With DFT (r2SCAN), we obtain for CdGa$_{4}$MgO$_{8}$ (F$\bar{4}$3m) (remark: doubtful: it includes the strain energy of another functional's geometry) an energy of mixing from MgGa2O4 and CdGa2O4 in the Fd-3m structure of 13.43 meV/atom.